DFT results

formula, symmetry, theory, modulus of rigidity (G) [GPa], Young's modulus [GPa]
Ga₈Cu₃Ca₃, "Immm, no. 71", r²SCAN+rVV10, 56, 136
Mg3V2O8, Cmce, r²SCAN+U, 71, 178
Ti₆CdN₄, "Cmcm, no. 63", PBEsol, 115, 292
Ru₂KP₂, "I4/mmm, no. 139", r2SCAN, 35, 86
RuCr₈, "I4/mmm, no. 139", r2SCAN, 117, 269
Ga₃Zr, "I4/mmm, no. 139", r2SCAN, 81, 195
Ta₁₆C₈SbAs₇, "P-6m2, no. 187", PBEsol, 131, 330
TiW, Cmmm, r2SCAN, 55, 151
Fe13Ti7O30, P1, r²SCAN+U, 74, 197
Mo₃N₂, "R-3m, no. 166", r²SCAN+rVV10, 158, 411
In₃₁AgS₃₂, "Cm, no. 8", r2SCAN, 18, 45
Tl2ThTe3, P21/m, r²SCAN+rVV10, 15, 37
Ca3Al2As4, C2/c, r2SCAN, 34, 85
ZnPt₅Fe₄, "P4/mmm, no. 123", r2SCAN, 84, 224
ReNb₃Zr₂, "R-3m, no. 166", r2SCAN, 53, 144
InAlTe3, Cc, r2SCAN, 14, 36
ZnInGaO4, Imma, r2SCAN, 74, 194
V₉NiO₁₅, "P-1, no. 2", r2SCAN, 77, 209
tetragonal Nb₄N₃, -, r2SCAN, 157, 401
Ti3CN2, P-3m1, r2SCAN, 206, 498
HfK₄O₄, "P-1, no. 2", r2SCAN, 15, 41
Fe₂Ba₃O₆, "R-3, no. 148", r²SCAN+U, 32, 86
MoGa₂O₆, "P4₂/mnm, no. 136", r²SCAN+rVV10, 103, 268
Al₃Zr₂Hf₂, "P6/mmm, no. 191", r2SCAN, 96, 226
In₃Zr₁₂Sc, "P4/mmm, no. 123", r2SCAN, 48, 124
FeSb₃C₈N₈H₂₀F₂₄, "P1, no. 1", r²SCAN+rVV10, 10, 25
GaCoTh, "P-62m, no. 189", r2SCAN, 46, 122
EuCa₃O₄, "P4/mmm, no. 123", r2SCAN, 77, 188
Al₂SrSb₂O₇, "R-3, no. 148", r²SCAN+rVV10, 31, 80
KAlMo2O8, P-3m1, r²SCAN+rVV10, 32, 80
BiNi₂ZrSc₄, "I4/mcm, no. 140", r2SCAN, 31, 81
Y2PbS, I41/amd, r2SCAN, 41, 103